B4GaP5 (Cm, #8) by DFT-PBE => d_min(B–first shell) 1.961 Å, longest B–X distance (X = first-shell neighbor) 2.029 Å